1. PdNiCu4 (P4/mmm), (101) surface, 10.2 Å film: PET-OMat-S (machine-learned potential) surface energy γ 1.74 J m-2
2. Ru2IrCo4(11-20) (R3m), d_slab = 6.5 Å: vdW-DF-C09 (remark: doubtful: it includes the strain energy of another functional's geometry) surface energy γ 3.30 J m-2
3. Al3Ga3PAs5 (R3): HSE06 calculated Eg 1.74 eV
4. VWMoMn (F-43m), neutral vanadium-on-Mn antisite, 32-atom host supercell: r2SCAN (remark: doubtful) mean radial shift ⟨Δr⟩ of the defect's first neighbours (negative if inward) 0.002 angstrom, maximum atomic displacement in the host lattice 0.013 angstrom
5. PbTe (P63/mmc): PBEsol lattice parameter a 4.471 angstrom, cell length c 7.852 angstrom, D_calc 8.182 g cm⁻³, ⟨dNN⟩ 3.243 angstrom, minimum interatomic distance 3.243 angstrom; vs observed: PbTe (Fm-3m): density 8.16 g/cm³ (given as specific gravity)
6. Bi2Sb2Ga2Te9, Ge atom occupying a Sb lattice site (Ge_Sb) in a sheet, site fraction 1/4: LDA vacuum work function 5.05 eV
7. Sr2CaAg3(10-10) (P-3m1), d_slab = 13.9 Å: SOGGA density of electronic states g(E) within roughly 0.2 eV on either side of the Fermi level 0.797 states/eV per atom
8. CaMgIn (P4/nmm), (100) surface, 17.8 Å film: HSE06 (remark: doubtful: it includes the strain energy of another functional's geometry) surface energy γ 0.76 J m-2
9. SrCaNI (P-6m2), Br atom occupying an I lattice site (Br_I) (next to 6 Ca), site fraction 1/8: LDA (remark: doubtful: it includes the strain energy of another functional's geometry) substitution energy -0.69 eV
10. CrRh2 (Cmcm), (010) surface, 6.8 Å film: r2SCAN surface energy γ 2.98 J m-2
11. Hf6NiSe2 (P-62m): HSE06 (remark: doubtful: it includes the strain energy of another functional's geometry) ΔEf -0.65 eV per atom
12. ordered Cs1.5Rb0.5HgSn (Pm), neutral vacant Rb site (Va_Rb), 32-atom host supercell: r2SCAN total spin magnetic moment of the cell 1 μ_B, largest on-site spin moment 0.085 μ_B
13. La6In2Sb, slab model of the (10-10) surface, approximately 8 Å thick, indexed in the ordered unit cell, with Zn on the outermost In sites: AM05 vacuum work function 1.86 eV
14. ordered Ga2.5Al1.5N3P (Cm), C atom occupying a P lattice site (C_P) (next to 3 Al and 1 Ga), site fraction 1/4: HISS density of electronic states g(E) within roughly 0.4 eV on either side of the Fermi level 0.051 states/eV per atom
15. beta-Al2TiO5, Cr atom occupying an Al lattice site (Cr_Al), 12.5% Cr-doped: r²SCAN+rVV10 total spin magnetic moment of the cell 3 μ_B, largest on-site spin moment 2.459 μ_B
16. NbWSi2C4(11-20) (P3m1), d_slab = 4.7 Å: r2SCAN surface energy γ 2.07 J m-2
17. Hf6Sn2Ge(10-10) (P-62m), d_slab = 13.1 Å: PBEsol vacuum work function 4.07 eV
18. AgCuSnTe3 (P21/m): PBEsol ΔEf -0.08 eV per atom
19. Sr2MgRhO6 (R-3): LDA+U (remark: not the ground state) density of electronic states g(E) within roughly 0.4 eV on either side of the Fermi level 0.628 states/eV per atom, largest on-site spin moment 0.000 μ_B
20. Y2Ir3Zn (R-3m), Mn atom occupying an Ir lattice site (Mn_Ir), site fraction 1/12: HSE12s density of electronic states g(E) within roughly 0.4 eV on either side of the Fermi level 0.495 states/eV per atom, spin polarisation near the Fermi level -6.40 %, total spin magnetic moment of the cell 5.056 μ_B, largest on-site spin moment 4.352 μ_B
21. Heusler TiNi2Ga (Fm-3m): r2SCAN density of electronic states g(E) within roughly 0.2 eV on either side of the Fermi level 0.792 states/eV per atom, mean carrier speed at the Fermi energy 2.911 10⁵ m/s
22. FePtPdNi(11-20) (R3m), d_slab = 8.0 Å: r2SCAN surface energy γ 1.95 J m-2
23. TaPt2 (I4/mmm), (001) surface, 4.2 Å film: PBEsol surface energy γ 2.67 J m-2
24. Ta2O5 (C2/m): r2SCAN (remark: doubtful: it relaxed to a cell whose proportions differ from the given one's by over 8%) incompressibility 69 GPa